{"formula": "rhombohedral BaTiO3", "xc": "GW (G0W0 from LDA)", "calculated bandgap energy [eV]": 3.97, "experimental value": "BaTiO3 (tetragonal, P4mm): band gap = 3.2 eV"}
{"formula": "ordered Sc0.5Ga0.5N", "sg": "R-3m", "case": "lattice fixed to that of ScInN2", "xc": "r²SCAN", "calculated bandgap energy [eV]": 1.85}
{"formula": "TiSTe", "case": "sheet, +3% uniaxial strain along a shortest lattice vector, other dimensions held", "xc": "r²SCAN", "calculated bandgap energy [eV]": 0.00}
{"formula": "SnPtS4", "sg": "P2/m", "case": "+1% biaxial strain in the (100) plane", "xc": "GW (G0W0 from PBE)", "calculated bandgap energy [eV]": 1.40}